[DFT (r2SCAN)] Y2Ge [#63]: N(EF) = 0.27 per eV per atom
[DFT (r2SCAN)] LaCuZn [#62]: N(EF) = 0.57 per eV per atom